First-principles data

NpNbC2 (R-3m) / r²SCAN / ΔEf -0.54 eV/atom
CoSn2 (#140) / r²SCAN / ΔEf 0.11 eV/atom
Tl3CaCdTa3O14 (C2/c) / GGA-PBEsol / ΔEf -2.05 eV/atom
YAlO3 (#206) / r²SCAN / ΔEf -3.60 eV/atom [measured: YAlO3 (perovskite, Pnma): formation enthalpy -1813.4 kJ/mol, or -3.7589 eV/atom (298 K)]
thoreaulite (SnTa2O6) / r²SCAN / ΔEf -2.74 eV/atom
Pd5Pb (#164) / r²SCAN / ΔEf -0.19 eV/atom
Ag2GeS3 (#9) / HSEsol / ΔEf -0.31 eV/atom [measured: Ag2GeS3 (Cmc21): formation enthalpy -198 kJ/mol (298 K, EMF)]
Cd4Te2SeS (#160) / r2SCAN+rVV10 / ΔEf -0.60 eV/atom
Zr8N5 (#115) / r²SCAN / ΔEf -1.52 eV/atom
LiCdInS3 (#12) / HSE06+D3 / ΔEf -0.91 eV/atom
Rb6ZnAs2Te (#166) / r2SCAN+rVV10 / ΔEf -0.74 eV/atom
HfZnAs2 (I-42d) / r2SCAN+rVV10 / ΔEf -0.41 eV/atom
(NH4)2ThW6(S2)6(S6)S2Br8Cl6 (P-1) / HSE06+D3 / ΔEf -0.64 eV/atom
TaMoO4 (#113) / HSE / ΔEf -2.42 eV/atom
PdSeS (P21) / r2SCAN+rVV10 / ΔEf -0.32 eV/atom
CdZnZr2N4 (P3m1) / HSE / ΔEf -0.91 eV/atom
La2ZnO2 (#139) / r²SCAN / ΔEf -2.49 eV/atom
CaMn2O4 (#62) / r2SCAN+U / ΔEf -2.42 eV/atom
MgGa2GeO6 (#146) / r²SCAN / ΔEf -2.19 eV/atom
V3O6(AsO4) (#115) / r2SCAN+rVV10 / ΔEf -2.18 eV/atom
Nd2Cu(SO4)2(TeO3)2 (#2) / r2SCAN+U / ΔEf -2.07 eV/atom
Ti2TaNb2O7(PO4)3 (P2/c) / r²SCAN / ΔEf -2.83 eV/atom
CuC12As4N12F31 (#1) / HSE06+D3 / ΔEf -1.24 eV/atom
KTb3Ni8As8 (#123) / r²SCAN / ΔEf -0.73 eV/atom
VW2B4 (Immm) / r²SCAN / ΔEf -0.53 eV/atom
Nb2Mo4GaSb (Pmmm) / r²SCAN / ΔEf -0.17 eV/atom
Ca4Hf3TiO12 (#148) / r²SCAN / ΔEf -3.56 eV/atom
Ti8ON3 (#12) / r²SCAN / ΔEf -1.58 eV/atom
NiWTe4 (#11) / r2SCAN+rVV10 / ΔEf -0.12 eV/atom
CuMg8Ni15O24 (Cm) / HSE / ΔEf -1.89 eV/atom
TiV7O16 (#6) / r²SCAN / ΔEf -2.71 eV/atom
Mg2CuIn8 (#123) / r²SCAN / ΔEf -0.04 eV/atom